Q: What does DFT (PBE) give for a (11-20) slab of Al2CaSi2 (thickness of about 8 Å, with substitution of the outermost Ca by Mg)?
A: The calculated electronic band gap is 0.1 eV.

Q: What does DFT (PBEsol) give for rhombohedral IrCo3W2 (R-3m) (remark: doubtful: the cell and its end members may not have kept one structure)?
A: The ΔE_mix vs. Fd-3m WCo2 and Fd-3m WIr2 is -71.52 meV/atom.